1. (110)-oriented PtGe2 surface (Pnnm), 8.5-Å-thick slab: WC (remark: doubtful: it includes the strain energy of another functional's geometry) surface energy 1.1 J/m²
2. (110)-oriented Mg3CaSr2 surface (P4/mmm), 5.7-Å-thick slab: HSEsol (remark: doubtful: it includes the strain energy of another functional's geometry) surface energy 0.5 J/m²